Calculated properties

Calculations on the reaction N2O* → N2* + O* on Ru(0001) precovered with 2.5 acac per nm² (1.59 nm² cell, acac: acetylacetonate) with optB88-vdW//rev-vdW-DF2 (remark: not checked against measurements) yield a ΔE of reaction with adsorbates at infinite separation of -2.74 eV. With hybrid DFT (HSE06), we obtain for Bi on the In site (BiIn) in InP (indium phosphide) (lowest-energy configuration for each charge state) a relaxation volume ΔV_rel of the 0 charge state of 15.2 Å^3, a dE_f/dε for biaxial strain in the (001) plane, tension positive, q = 0 of -61 meV/% and a strain derivative of the defect formation energy under uniaxial tension along [110], charge state 0 of -30 meV/%. Calculations on CF2 adsorbed on bare InAs(110) (coverage 0.64 per nm², intact) with ωB97M-V//r²SCAN+rVV10 (remark: the same calculation in r2SCAN+rVV10 missed its lab check; a bond of the surface opens) yield a ΔE_ads (negative means binding) of -0.92 eV. Calculations on an In atom (bonded to 5 O; 3.16 Å from the defect) at interstitial H (charge -1; as H on metal; nearest metals In at 1.8 Å, In at 2.1 Å, In at 2.8 Å, In at 3.1 Å and In at 3.2 Å) in indium zinc oxide (amorphous, 5 In per 1 Zn) with HSE06 on r²SCAN geometries (remark: such values missed their lab check, which had only other elements; a learned potential made the glass; usually not the lowest form at this charge; the sign means little, as η is near 1) yield a C_Q(¹¹⁵In) of 160 MHz. With hybrid DFT (HSE06), we obtain for a Sc–Mg defect pair (ScHf–MgHf) in monoclinic HfO2 (No. 14) (lowest-energy configuration for each charge state) (remark: the pair may not be bound; not checked against measurements) a relaxation volume ΔV_rel of the -3 charge state, Fermi energy at the valence band edge of 3.1 Å^3, a relaxation volume in charge state -3 with the Fermi level at the conduction band minimum of 3.0 Å^3, a formation energy shift per percent of tensile biaxial (001) strain, q = -3, at EF = EV of -117 meV/% and a formation energy strain slope, uniaxial tension ∥ [100], q = -3, EF − E_VBM = 0 of -131 meV/%. With DFT (r2SCAN), we obtain for a Ga atom (bonded to 4 O; 2.82 Å from the defect) at interstitial H (charge -1; as H on metal; nearest metals Ga at 1.5 Å, Zn at 2.1 Å, Ga at 2.5 Å, Ga at 2.8 Å and Ga at 2.9 Å) in gallium zinc oxide (amorphous, 5 Ga per 1 Zn) (remark: such values missed their lab check; a learned potential made the glass; usually not the lowest form at this charge; the sign means little, as η is near 1) a NQCC C_Q for Ga-71 of 12.2 MHz and an electric field gradient asymmetry parameter of 0.92. With RPBE on rescaled PBEsol geometries, we obtain for adsorbed atomic O on the (110) surface of RuAl intermetallic (No. 221) (bulk-terminated (5 4 -1) vicinal surface with [1-11] steps and 10.9 Å wide terraces, O in a step site with 10.3 Å of step per O, coordinated to 1 Al of the step edge, 1 Al of the terrace and 1 Ru of the step edge) (remark: not checked against measurements) a relative energy ΔE with respect to the most favorable terrace site of -0.01 eV. Calculations on transition state 2 of the aqueous-phase AlCl2(H2O)-SbH2 + HBr reaction (Al–Sb scission, cluster model of AlSb) (3 further explicit waters, etchant at 1 mol/L, its parts already together, direct path with no adduct; at this point: Al-Br forms and Al-Sb breaks) with ωB97M-V/SMD//B3LYP-D4 yield a WBI of the Al–Sb bond to the leaving group of 0.56, an IAO atomic charge at the Al centre of 1.02 e, an IAO charge q(Sb) of the leaving atom of 0.58 e and a WBI of the forming Al–Br bond of 0.13. Calculations on Na on Ni's site in NiSi2 (Fm-3m) with optB86b-vdW on r²SCAN geometries (remark: not checked against measurements) yield a Na impurity formation energy, referenced to bulk Na and bulk Ni of 5.65 eV. Calculations on one impact of a neutral 5 eV Cl atom on single layer of WS2 (at normal incidence, trajectory 0.49 Å from the outermost S and 1.42 Å from W lying 1.6 Å below the top, 0 K substrate, depths referenced to the uppermost host atom, positive downward, negative above it) with r²SCAN molecular dynamics (remark: one trajectory, not a mean) yield a projectile–nearest-atom separation at 1.3 fs of 3.71 angstrom, a projectile–nearest-atom separation at 13 fs of 3.09 angstrom, a projectile–nearest-atom separation at 24.4 fs of 2.47 angstrom, a projectile–nearest-atom separation at 36.1 fs of 1.89 angstrom, a projectile–nearest-atom separation at 44.6 fs of 1.72 angstrom and a projectile–nearest-atom separation at 70.2 fs of 2.21 angstrom. With HSE06-D3(BJ)//r²SCAN+rVV10, we obtain for the reaction Mn(PEt3)* + 2 Cl* → Mn vacancy + MnCl2(PEt3)(g) at a top Mn atom (originally bonded to 5 Cl) on MnCl2(10-14) slab (lateral cell area of 1.58 nm²) (remark: not checked against measurements) an energy change on desorption of the etch product of 3.24 eV. With G0W0@ωB97X-D3(BJ)//ωB97X-D3(BJ), we obtain for gaseous RhCl(CO) (name: carbonylchlororhodium) (remark: not checked against measurements; a ground state's spin is unsure) an electron binding energy of occupied level 1, numbered downward from the highest with degenerate levels taken together of 9.7 eV, an electron binding energy of occupied level 2, numbered downward from the highest with degenerate levels taken together of 10.0 eV, an electron binding energy of occupied level 3, numbered downward from the highest with degenerate levels taken together of 10.3 eV, an electron binding energy of occupied level 4, numbered downward from the highest with degenerate levels taken together of 10.6 eV, an electron binding energy of occupied level 5, numbered downward from the highest with degenerate levels taken together of 11.6 eV and an electron binding energy of occupied level 6, numbered downward from the highest with degenerate levels taken together of 11.6 eV. Calculations on a single arsenic vacancy near the interface of fully strained Al0.25Ga0.75As on (001)-oriented GaAs (in the Al0.25Ga0.75As, 2.1 Å away from interface 1, site bonded to 1 aluminum and 3 gallium atoms) with DFT (r2SCAN) (remark: one site in one model; one charge is only metastable; the same calculation in HSE06 missed its lab check) yield an E(+3/+2) − EV, with EV of GaAs of -0.22 eV, an E(+3/+1) − EV, with EV of GaAs of -0.33 eV and an E(+2/+1) − EV, with EV of GaAs of -0.45 eV. Calculations on an O atom (bonded to 4 Zn; 3.79 Å from the defect) at interstitial H (charge -1; as a hydroxyl; nearest metals Zn at 2.3 Å, Zn at 2.5 Å, Zn at 2.8 Å, Zn at 3.0 Å and Zn at 3.4 Å) in gallium zinc oxide (amorphous, 1 Ga per 5 Zn) with LAK on r²SCAN geometries (remark: such values missed their lab check; a learned potential made the glass; metals trap two of the electrons, and in HSE06 such forms are almost never as stable as charge +1; includes a lasting rearrangement of the glass; the sign means little, as η is near 1) yield an electric quadrupole coupling constant C_Q of the O-17 nucleus of 2.61 MHz. Calculations on an O atom (neighbours In at 2.03 Å (which has 5 O), In at 2.03 Å (6 O), In at 2.12 Å (5 O); 3.04 Å from the defect) at interstitial H (charge -1; as H on metal; nearest metals In at 1.7 Å, Zn at 2.2 Å, Ga at 3.0 Å, In at 3.1 Å and In at 3.5 Å) in amorphous 10:1:1 indium-gallium-zinc oxide with r²SCAN ΔSCF (remark: not checked against measurements; a learned potential made the glass; usually not the lowest form at this charge; includes a lasting rearrangement of the glass; without the cell's charged background, about 0.2 eV higher per unit of positive charge) yield a ΔEB(O 1s) with respect to the pristine-film O average of -0.43 eV. With PBEsol on rescaled r²SCAN geometries, we obtain for a free-standing 1.02 nm diameter [100] nanowire of Al3Ti intermetallic (No. 139) (D0₂₂ structure, 20 atoms per repeat, Al15Ti5) (remark: functionals differ widely on its moments) a density of states at the Fermi level of 0.726 states/(eV atom). Calculations on a F–Cd defect pair (F(i)–Cd(Ga)) in GaN (gallium nitride) (lowest-energy configuration for each charge state) with DFT (r2SCAN) (remark: the spin is unsure; not checked against measurements) yield a lowest eigenvalue of the elastic dipole tensor in charge state 0 (positive for lattice expansion) of 19.2 eV, a median of the three elastic dipole tensor eigenvalues for the defect with charge 0 (positive when the crystal tends to expand) of 20.7 eV and a largest principal value of the elastic dipole tensor in charge state 0 (positive for lattice expansion) of 31.4 eV. Calculations on Si2Cl6 on the bare platinum (111) surface (coverage 0.94 × 10¹⁴ cm⁻², molecular state) with r²SCAN+rVV10 (remark: at best metastable, as a reacted form is lower in r2SCAN+rVV10) yield a surface deformation energy of 0.00 eV, a deformation energy of the adsorbate of 0.08 eV, a ΔE_int of the deformed adsorbate and slab of -0.99 eV and a nonlocal vdW term of the adsorption energy of -0.71 eV. With DFT (r2SCAN), we obtain for an In atom (bonded to 6 O; 3.96 Å from the defect) at interstitial H (charge +1; as a hydroxyl; nearest metals Zn at 2.5 Å, In at 2.6 Å, Zn at 2.7 Å, Ga at 2.9 Å and Zn at 2.9 Å) in amorphous In-Ga-Zn oxide (In:Ga:Zn = 2:1:1) (remark: not checked against measurements; a learned potential made the glass; includes a lasting rearrangement of the glass; without the cell's charged background, about 0.2 eV higher per unit of positive charge; with the core hole its sign may differ) an In 1s binding energy shift in the initial-state approximation, relative to the In mean in the pristine film of -0.32 eV and an initial-state contribution to the In 1s binding energy shift, referenced to the same atom with no defect present of -0.04 eV. Calculations on the gas-phase abstraction MoH2(EtCp)2 + NH2 → MoH(EtCp)2 + NH3 with transition-state theory with Eckart tunneling on PW6B95-D3(BJ)//ωB97X-D3(BJ) (remark: not checked against measurements; overstated, as the saddle lies below the reactants) yield a log₁₀[k∞(100 °C)/(cm³ molec⁻¹ s⁻¹)] of -11.5, a log₁₀[k∞(200 °C)/(cm³ molec⁻¹ s⁻¹)] of -11.8, a log₁₀[k∞(300 °C)/(cm³ molec⁻¹ s⁻¹)] of -12.0 and a log₁₀[k∞(400 °C)/(cm³ molec⁻¹ s⁻¹)] of -12.1. Calculations on Sb/N co-substituted rutile TiO2 (1 Ti-site Sb and 1 O-site N per 16 f.u.) (most stable configuration found, relaxed to zero stress, Fmm2, undistorted rutile cell axes a ≤ b) with DFT (LDA) (remark: the same calculation in r2SCAN+rVV10 missed its lab check; functionals disagree on whether it's polar; the cell is polar, so this may be a frozen ferroelectric's response; undoped rutile TiO2 comes out much too soft) yield a soft-mode frequency (E ∥ a) of 70 cm^-1, a frequency of the b-polarised soft phonon of 70 cm^-1, a soft phonon frequency for polarization along c of 57 cm^-1, a ratio of the soft-mode dielectric strength to the ionic permittivity along a of 0.10, a soft-mode fraction of the ionic dielectric tensor component ε_ion,bb of 0.10 and a soft-mode fraction of the ionic dielectric constant along c of 0.60. Calculations on chromium at the coincidence interface of copper (111) with silicon-terminated 3C-SiC(111) (solute replacing the most open Cu atom, one per 0.72 nm², 13:9 surface-cell coincidence, 13.9° rotation, strain on SiC -1.4% and -1.4%) with DFT (r2SCAN) (remark: not checked against measurements; an idealized interface, with no sites tried inside the SiC) yield a solute binding energy relative to a substitutional site in bulk Cu, negative if bound of -0.11 eV. Calculations on a regular Si-O bond near the interface of amorphous La2O3 on amorphous SiO2 (2.7 Å into the amorphous SiO2 from interface 1, total charge 0, reaction: Si-O + NH3 → Si-NH2 + H-O) with RPBE (remark: one path at one site in one model; not checked against measurements) yield a barrier for the forward reaction of 2.59 eV, a reverse barrier of 2.79 eV and an energy of reaction (final minus initial state) of -0.19 eV. With PBEsol ΔSCF on r²SCAN+rVV10 geometries, we obtain for an F atom (in F5W; bonded to W, and to Mg of the surface; one of 3 alike) of the adsorbed product of the step WF6 → WF5* + F* on clean MgO(100) (adsorbate coverage of 0.71 per nm²) (remark: not checked against measurements; the product may have lower forms) a F 1s binding energy minus that of F bonded to W in gaseous WF6 of -3.93 eV. Calculations on interstitially dissolved oxygen just under the stepped (211) face of rhodium (1.4 O atoms/nm², lowest-energy site 2.15–4.3 Å below the surface) with BEEF-vdW on rescaled rev-vdW-DF2 geometries (remark: the same calculation in rev-vdW-DF2 missed its lab check on pure metals) yield an absorption energy (O referenced to gas-phase H2O − H2, negative = exothermic) of 3.34 eV and an energy difference ΔE with respect to O at the surface adsorption site of 3.18 eV. Calculations on antipolar orthorhombic (Pbca) ZrO2 with Ho on 12.5% of the cation sites and compensating vacancies on 3.12% of the O sites (stress-free, one quasi-random Zr28Ho4O62 cell) with HSE06 on r²SCAN+rVV10 geometries (remark: not checked against measurements; a more distorted form of the stress-free polar phase is lower) yield a ΔE vs. Pca2_1 of -12.8 meV per formula unit. Calculations on the reaction O-H* + AlEt3 → O-AlEt2* + C2H6 (first ligand exchange) on hydroxyl-covered (0001) face of hexagonal La2O3 with an areal density of 10.0 OH nm⁻² (1.20 nm² slab cell) with transition-state theory on rev-vdW-DF2//r²SCAN+rVV10 (remark: r2SCAN+rVV10 missed its lab check on barriers) yield a log10(k/s⁻¹) from the adsorbed state at 100 °C of 5.1, a log10(k/s⁻¹) from the adsorbed state at 200 °C of 6.6, a log10(k/s⁻¹) from the adsorbed state at 300 °C of 7.6 and a log10(k/s⁻¹) from the adsorbed state at 400 °C of 8.3. With DFT-PBEsol, we obtain for the band of the O-H stretch of weakly hydrogen-bonded OH bonded to Si (the higher in wavenumber of 2 such; 2 modes per cell) at the reacting site before the step O-SiMe3* + AlCl3 → O-AlCl2* + SiMe3Cl (earlier: SiMe3(NMe2) binds at O-H and loses NMe2 as HNMe2) on α-cristobalite SiO2(101) surface with 4.9 single silanol groups per nm² (lateral cell size 1.6 nm²) (remark: such values missed their lab check in r2SCAN+rVV10) an intensity-weighted harmonic frequency ΣI_iω_i/ΣI_i of 3575 cm^-1. Calculations on HfO2:Er (Pca2₁, 6.25% cation-site substitution, 1.56% of O sites vacant for charge balance) (coherent with the (001) plane of the polar phase at 0% biaxial strain, in its own most stable orientation, one SQS supercell (Hf30Er2O63)) with r²SCAN+rVV10 yield a Bader charge of Er (average) of 2.20 e, a Bader charge of Hf (average) of 2.73 e and a Bader charge of O (average) of -1.37 e. Calculations on vacant N site near the junction of Si3N4 with the (001) surface of Si (2.3 Å from interface 2 on the amorphous Si3N4 side, bonded to 3 Si atoms, EF at the valence-band top of Si, relative to molecular N2) with HISS (remark: one site in one model; includes a wider rearrangement of the stack; the carrier is trapped on other atoms nearby; its rebonding leaves an atom further out short of a bond; not checked against measurements) yield an E_f (q = 0) of 3.96 eV. With harmonic transition-state theory on r²SCAN+rVV10//rev-vdW-DF2, we obtain for the reaction cyclo[CH2CH2CHCHCH]* → CpH* + H* on Si-terminated ZrSi2(021) (axes c < a < b) (remark: the same calculation in rev-vdW-DF2 missed its lab check on barriers) a log₁₀ of the forward rate constant kf (s⁻¹) at 200 °C of 2.2, a log₁₀ of the forward rate constant kf (s⁻¹) at 300 °C of 4.1, a log₁₀ of the forward rate constant kf (s⁻¹) at 400 °C of 5.5 and a base-10 logarithm of the per-site reverse rate constant in s⁻¹ at 300 °C and unit coverages of 1.1. With DFT (r2SCAN), we obtain for an O atom (of a hydroxyl; neighbours Zn at 2.06 Å (which has 4 O), In at 2.19 Å (6 O); H at 0.995 Å; 1.0 Å from the defect) at interstitial H (charge -1; as a hydroxyl; nearest metals Zn at 2.4 Å, In at 2.8 Å, In at 2.9 Å, In at 3.0 Å and In at 3.1 Å) in amorphous In-Zn oxide (In:Zn = 2:1) (remark: such values missed their lab check; a learned potential made the glass; metals trap two of the electrons, and in HSE06 such forms are almost never as stable as charge +1) an electric quadrupole coupling constant C_Q of the O-17 nucleus of -4.57 MHz and an electric field gradient asymmetry parameter of 0.41.